Computed values

formula  system  functional  remark  result
the reaction Ru(acac)2(CO)2* → Ru(acac)2(CO)* + CO* on Ru(0001) precovered with 5.0 O per nm²  1.59 nm² cell, acac: acetylacetonate  harmonic transition-state theory on RPBE//rev-vdW-DF2  may be too fast, as any rise to the separated fragments isn't counted; the reactant is unbound in this method, so this means little  200 °C forward rate constant, log10(k/s⁻¹) 9.7; 300 °C forward rate constant, log10(k/s⁻¹) 10.3; 400 °C forward rate constant, log10(k/s⁻¹) 10.6
step cyclo[C(CH3)(SiH2)CHCHCHCH]* → cyclo[C(CH3)(SiH)CHCHCHCH]* + H* on silicon-terminated HfSi(210) (axes b < c < a)  -  harmonic transition-state theory on rev-vdW-DF2  this method missed its lab check on barriers  200 °C forward rate constant, log10(k/s⁻¹) 10.3; 300 °C forward rate constant, log10(k/s⁻¹) 11.0; 400 °C forward rate constant, log10(k/s⁻¹) 11.5; log10 of the backward rate constant in site⁻¹ s⁻¹ at 300 °C and unit coverages 10.4
reaction Al(CH3CH(CH2)CH3)3Cl* → Al(CH3CH(CH2)CH3)2Cl* + CH3CH(CH2)CH3* on Al/Cu-terminated η2-CuAl(001) (axes b < c < a)  -  harmonic transition-state theory on rev-vdW-DF2  this method missed its lab check on barriers  200 °C forward rate constant, log10(k/s⁻¹) 5.2; 300 °C forward rate constant, log10(k/s⁻¹) 6.6; 400 °C forward rate constant, log10(k/s⁻¹) 7.6; log10 of the backward rate constant in site⁻¹ s⁻¹ at 300 °C and unit coverages -1.3
CH3OH* + I* → CH3O* + HI* over Mo(110) at an I precoverage of 5.3 per nm²  1.12 nm² cell  harmonic transition-state theory on rev-vdW-DF2  this method missed its lab check on clean surfaces' barriers; the layer rearranges into a higher form than its reference, and a lower one may exist  common logarithm of the rate constant of the forward reaction in s⁻¹ per site, at 200 °C and unit coverages -0.6; common logarithm of the rate constant of the forward reaction in s⁻¹ per site, at 300 °C and unit coverages 1.7; common logarithm of the rate constant of the forward reaction in s⁻¹ per site, at 400 °C and unit coverages 3.3; log10 of the backward rate constant in site⁻¹ s⁻¹ at 300 °C and unit coverages 6.7
reaction Rh(CH2CHCHCH2)(Cp)* → Rh(CH2CHCHCH)(Cp)* + H* on Rh(111) precovered with 5.7 NH per nm²  1.57 nm² cell  harmonic transition-state theory on r²SCAN+rVV10//rev-vdW-DF2  the same calculation in rev-vdW-DF2 missed its lab check on clean surfaces' barriers; an adsorbate's ring lies on the surface, and has nearly left its metal; an adsorbed state may be short-lived; the slab's lower magnetic state isn't used; may be too fast, as any rise to the separated fragments isn't counted  200 °C forward rate constant, log10(k/s⁻¹) 5.3; 300 °C forward rate constant, log10(k/s⁻¹) 6.7; 400 °C forward rate constant, log10(k/s⁻¹) 7.6
surface reaction IrCl(CO)3_ads → IrCl(CO)2_ads + CO_ads on Ir(111) with a Zn precoverage of 15.5 × 10¹⁴ atoms/cm²  1.03 nm² cell  harmonic transition-state theory on optB88-vdW//rev-vdW-DF2  the same calculation in rev-vdW-DF2 missed its lab check on clean surfaces' barriers; it may split as it lands; the barrier may be too high, as the path starts above the reactants' lowest state; the path may rise further; only an estimate, as no saddle converged; may be too fast, as any rise to the separated fragments isn't counted; further bonds break past the saddle  200 °C forward rate constant, log10(k/s⁻¹) -1.3; 300 °C forward rate constant, log10(k/s⁻¹) 1.1; 400 °C forward rate constant, log10(k/s⁻¹) 2.8
reaction Ni(iPr-amd)2* → Ni(CH3CH(CH3)NC(CH3)NC(CH3)CH3)(iPr-amd)* + H* on Al/Ni-terminated NiAl(110) precovered with 12.2 Al per nm²  1.64 nm² cell, iPr-amd: N,N'-diisopropylacetamidinate  harmonic transition-state theory on optB88-vdW//rev-vdW-DF2  the same calculation in rev-vdW-DF2 missed its lab check on clean surfaces' barriers; the surface itself rearranges; may be too fast, as any rise to the separated fragments isn't counted  200 °C forward rate constant, log10(k/s⁻¹) 5.5; 300 °C forward rate constant, log10(k/s⁻¹) 6.8; 400 °C forward rate constant, log10(k/s⁻¹) 7.8; log10 of the probability of reaction per surface impingement from the gas at 300 °C 0.0
reaction Al(iPr-amd)I2* → Al(iPr-amd)I* + I* on Al/Cu-terminated θ-CuAl2(101)  iPr-amd: N,N'-diisopropylacetamidinate  harmonic transition-state theory on optB88-vdW//rev-vdW-DF2  the same calculation in rev-vdW-DF2 missed its lab check on barriers  200 °C forward rate constant, log10(k/s⁻¹) 11.9; 300 °C forward rate constant, log10(k/s⁻¹) 12.0; 400 °C forward rate constant, log10(k/s⁻¹) 12.1; log10 of the backward rate constant in site⁻¹ s⁻¹ at 300 °C and unit coverages 7.6; log10 of the probability of reaction per surface impingement from the gas at 300 °C 0.0
splitting of CH2C(CH2)NCCH2* into CH2CNCCH2* + CH2* on the mixed cobalt/silicon-terminated CoSi2(110) surface  -  harmonic transition-state theory on r²SCAN+rVV10//rev-vdW-DF2  the same calculation in rev-vdW-DF2 missed its lab check on barriers  200 °C forward rate constant, log10(k/s⁻¹) -0.6; 300 °C forward rate constant, log10(k/s⁻¹) 1.9; 400 °C forward rate constant, log10(k/s⁻¹) 3.6; log10 of the backward rate constant in site⁻¹ s⁻¹ at 300 °C and unit coverages -0.1